Computed values

BiAsSe$_{3}$ (P2$_{1}$/m, monoclinic), V$_{\mathrm{Se}}$ center, Wyckoff 2e, x = 0.58, y = 0.25, z = 0.37; HSE06 (remark: further charges may be stable; By its imaginary polar vibration the perfect crystal would distort at 0 K, and these numbers are for the undistorted form); trap level E$_{t}$ − E$_{v}$ (0/+2): 0.55 eV; trap depth E$_{c}$ − E$_{t}$ (0/+2): 0.19 eV
InN (F-43m), Si on N's site; r²SCAN with HSE06 band edges (remark: further charges may be stable); trap level E$_{t}$ − E$_{v}$ (+2/+3): 0.42 eV; trap depth E$_{c}$ − E$_{t}$ (+2/+3): 0.05 eV; trap level E$_{t}$ − E$_{v}$ (+1/+2): 0.45 eV; trap depth E$_{c}$ − E$_{t}$ (+1/+2): 0.02 eV; trap level E$_{t}$ − E$_{v}$ (0/+1): 0.46 eV; donor ionization energy (0/+1): 0.01 eV
Cu$_{2}$HgSiTe$_{3}$S (Cm, monoclinic), V$_{\mathrm{S}}$ center; DD-RSH-CAM (remark: further charges may be stable); trap level E$_{t}$ − E$_{v}$ (-2/0): 0.81 eV; trap depth E$_{c}$ − E$_{t}$ (-2/0): 0.16 eV
Zn$_{3}$InGaO$_{6}$ (R3m, rhombohedral), Fe$_{\mathrm{Zn}}$ center, Wyckoff site 3a, x = 0, y = 0, z = 0.12; r²SCAN with HSE06 band edges (remark: further charges may be stable); trap level E$_{t}$ − E$_{v}$ (+1/+2): 0.38 eV
MgSO4·H2O (C2/c), H vacancy; r²SCAN with HSE06 band edges; trap level E$_{t}$ − E$_{v}$ (0/+1): 0.65 eV; donor ionization energy (0/+1): 7.02 eV
dolomite calcium magnesium carbonate, Ca$_{\mathrm{i}}$ center; r²SCAN with HSE06 band edges (remark: further charges may be stable); trap level E$_{t}$ − E$_{v}$ (+1/+2): 3.78 eV
rhombohedral LaAlO3 (R-3c), F on O's site next to a vacancy of Al; HSE06 (remark: the host may rearrange around F_O–v_Al(+1); a level of F_O–v_Al may be missing); trap level E$_{t}$ − E$_{v}$ (-2/+1): 1.05 eV; trap depth E$_{c}$ − E$_{t}$ (-2/+1): 4.42 eV
ordered W$_{0.5}$Mo$_{0.5}$S$_{2}$ (Amm2, orthorhombic), V$_{\mathrm{W}}$ center; HSE06 (remark: further charges may be stable); acceptor ionization energy (-1/0): 0.24 eV; trap depth E$_{c}$ − E$_{t}$ (-1/0): 1.29 eV; trap level E$_{t}$ − E$_{v}$ (-3/-2): 1.49 eV; trap depth E$_{c}$ − E$_{t}$ (-3/-2): 0.05 eV
YVO4 (I41/amd), interstitial V; r²SCAN with HSE06 band edges (remark: further charges may be stable); trap level E$_{t}$ − E$_{v}$ (+4/+5): 0.28 eV; trap level E$_{t}$ − E$_{v}$ (+3/+4): 1.09 eV
diamond cubic silicon (Fd-3m, cubic), Mn$_{\mathrm{i}}$ center; HSE06; trap level E$_{t}$ − E$_{v}$ (+1/+2): 0.40 eV; trap depth E$_{c}$ − E$_{t}$ (+1/+2): 0.75 eV; trap level E$_{t}$ − E$_{v}$ (0/+1): 0.95 eV; donor ionization energy (0/+1): 0.19 eV; vs measured: Si (Fd-3m): defect level above the valence band 0.25 eV (for Mn, double donor +/++, interstitial), defect level above the valence band 0.75 eV (for Mn, donor (0/+), interstitial), defect level below the conduction band 0.42 eV (for Mn, donor, 0/+, interstitial)
cubic scandium oxide, Fe$_{\mathrm{i}}$ center; r²SCAN with HSE06 band edges (remark: further charges may be stable); trap level E$_{t}$ − E$_{v}$ (+3/+4): 0.76 eV
monoclinic zirconia, B$_{\mathrm{i}}$ center; HSE06; trap level E$_{t}$ − E$_{v}$ (+1/+3): 3.95 eV